Simulation summary

| formula | space group | case | method | remark | result |
|---|---|---|---|---|---|
| NbW₂B₆ | #166 | - | r2SCAN | - | electronic DOS in a window of about ±0.4 eV centered on the Fermi energy 0.331 states/eV per atom |
| La₆As₂PSb₃ | #12 | - | optB88-vdW | - | electronic DOS in a window of about ±0.4 eV centered on the Fermi energy 0.199 states/eV per atom |
| Ba2ZnCdSn2 | C2/m | - | SOGGA | - | electronic DOS in a window of about ±0.4 eV centered on the Fermi energy 0.398 states/eV per atom |
| TiTaMoAl | #35 | - | r2SCAN | - | electronic DOS in a window of about ±0.4 eV centered on the Fermi energy 0.523 states/eV per atom; maximum zone-centre phonon frequency ω_max of the modelled cell 330.3 1/cm |
| Ca₃NbSn₂O₉ | #164 | - | HISS | doubtful: the run may have ended in a false, metastable or unconverged electronic or spin state | electronic DOS in a window of about ±0.4 eV centered on the Fermi energy 0.164 states/eV per atom |
| NiPt₂Au₉ | #12 | (001) in-plane biaxial strain of -1.5% | r2SCAN+SOC | - | electronic DOS in a window of about ±0.4 eV centered on the Fermi energy 0.498 states/eV per atom |
| ordered BaRhSi₂.₅Ge₀.₅ | #38 | - | LAK | - | electronic DOS in a window of about ±0.4 eV centered on the Fermi energy 0.374 states/eV per atom |
| ordered Sn₀.₂₅Ge₀.₇₅ | #8 | - | LDA | - | electronic DOS in a window of about ±0.4 eV centered on the Fermi energy 0.045 states/eV per atom |
| ordered Hf₀.₂₅Zr₀.₇₅Se₁.₅Te₀.₅ | #156 | +1.5% biaxial strain parallel to (0001), zero out-of-plane strain | rev-vdW-DF2 | - | electronic DOS in a window of about ±0.4 eV centered on the Fermi energy 0.238 states/eV per atom |
| HfTaN | #129 | - | BEEF-vdW | - | electronic DOS in a window of about ±0.4 eV centered on the Fermi energy 0.485 states/eV per atom |
| HfZrTiTe₃S₃ | #1 | - | rVV10 | - | electronic DOS in a window of about ±0.4 eV centered on the Fermi energy 0.330 states/eV per atom; maximum zone-centre phonon frequency ω_max of the modelled cell 296.4 1/cm; formation energy referenced to the R3 phases of HfZrTiS₆ and HfZrTiTe₆ 11.44 meV atom⁻¹ |
| RuPb2 | I4/mcm | on the lattice of RuSn2 | PBEsol | - | electronic DOS in a window of about ±0.4 eV centered on the Fermi energy 0.703 states/eV per atom; maximum zone-centre phonon frequency ω_max of the modelled cell 234.7 1/cm |
| ordered HfPtZn₀.₇₅Hg₀.₂₅ | #2 | - | PBEsol | - | electronic DOS in a window of about ±0.4 eV centered on the Fermi energy 0.417 states/eV per atom; G_Hill 58.72 GPa; Hill Young's modulus EH 158.2 GPa; maximum zone-centre phonon frequency ω_max of the modelled cell 215.9 1/cm; Voigt-Reuss-Hill Poisson ratio ν_VRH 0.347; polycrystalline longitudinal sound velocity 4.062 km s⁻¹ |
| Zr₃N | #182 | - | r2SCAN | - | electronic DOS in a window of about ±0.4 eV centered on the Fermi energy 0.634 states/eV per atom; maximum zone-centre phonon frequency ω_max of the modelled cell 492.5 1/cm |
| NiCu₂ | #164 | - | LDA | - | electronic DOS in a window of about ±0.4 eV centered on the Fermi energy 0.651 states/eV per atom |
| TiVS₄ | #10 | - | r2SCAN+D3(BJ) | - | electronic DOS in a window of about ±0.4 eV centered on the Fermi energy 0.381 states/eV per atom; spin polarisation of the electronic states near the Fermi level 73.73 %; largest local spin magnetic moment μ_spin 1.128 Bohr magnetons |
| In3GaSb2As6 | P3m1 | - | r2SCAN+D4 | - | electronic DOS in a window of about ±0.4 eV centered on the Fermi energy 0.152 states/eV per atom |
| Ta5Mo | P2/m | - | HSEsol+SOC | - | electronic DOS in a window of about ±0.4 eV centered on the Fermi energy 0.901 states/eV per atom |
| TaNb₂W₃ | #10 | - | rev-vdW-DF2 | - | electronic DOS in a window of about ±0.4 eV centered on the Fermi energy 0.757 states/eV per atom |
| PrNiO3 | R-3c | - | PBEsol | - | electronic DOS in a window of about ±0.4 eV centered on the Fermi energy 1.405 states/eV per atom; spin polarisation of the electronic states near the Fermi level 72.71 %; largest local spin magnetic moment μ_spin 1.620 Bohr magnetons |
| CaMgSc₄In₆ | #12 | - | vdW-DF3-opt1 | - | electronic DOS in a window of about ±0.4 eV centered on the Fermi energy 0.710 states/eV per atom |
| Ag₂AuCu₂ | #8 | - | optB88-vdW | - | electronic DOS in a window of about ±0.4 eV centered on the Fermi energy 0.277 states/eV per atom |
| ordered W₀.₅Mo₀.₅Si₁.₇₅Ge₀.₂₅ | #107 | - | AM05 | - | electronic DOS in a window of about ±0.4 eV centered on the Fermi energy 0.135 states/eV per atom |
| La4GePTe2 | P2/m | - | AM05 | - | electronic DOS in a window of about ±0.4 eV centered on the Fermi energy 0.340 states/eV per atom |
| Y6Sb3Te2Se | C2/m | - | AM05 | - | electronic DOS in a window of about ±0.4 eV centered on the Fermi energy 0.403 states/eV per atom |
| Sn₃Se₄Te₂ | #12 | - | rVV10 | - | electronic DOS in a window of about ±0.4 eV centered on the Fermi energy 0.416 states/eV per atom; G_Hill 9.88 GPa; Hill Young's modulus EH 26.30 GPa; maximum zone-centre phonon frequency ω_max of the modelled cell 192.7 1/cm; Voigt-Reuss-Hill Poisson ratio ν_VRH 0.331 |
| MoCuAl | #129 | - | LDA | - | electronic DOS in a window of about ±0.4 eV centered on the Fermi energy 0.432 states/eV per atom |
| YRh | #11 | - | r2SCAN+SOC | - | electronic DOS in a window of about ±0.4 eV centered on the Fermi energy 0.404 states/eV per atom |
| TiMo₃S₅Se₃ | #156 | keeping the TiSn₃S₅Se₃ lattice | optB86b-vdW | - | electronic DOS in a window of about ±0.4 eV centered on the Fermi energy 0.827 states/eV per atom; spin polarisation of the electronic states near the Fermi level 28.35 %; largest local spin magnetic moment μ_spin 1.874 Bohr magnetons |
| Co2RhNi3Mg6 | Immm | +2% biaxial strain in the (001) plane | BLYP | - | electronic DOS in a window of about ±0.4 eV centered on the Fermi energy 1.037 states/eV per atom; energy relative to the unstrained structure 6.293 meV atom⁻¹; mean in-plane stress (negative in compression) 3.358 GPa |
| Cu₁₀InSn | #12 | -2.4% biaxial strain parallel to (010), zero out-of-plane strain | r2SCAN+SOC | doubtful | electronic DOS in a window of about ±0.4 eV centered on the Fermi energy 0.261 states/eV per atom |
| FeC₂N₂SeS | #8 | - | rVV10 | not the ground state | electronic DOS in a window of about ±0.4 eV centered on the Fermi energy 0.455 states/eV per atom; spin polarisation of the electronic states near the Fermi level -64.49 %; G_Hill 11.38 GPa; Hill Young's modulus EH 29.58 GPa; maximum zone-centre phonon frequency ω_max of the modelled cell 2048 1/cm; largest local spin magnetic moment μ_spin 3.207 Bohr magnetons |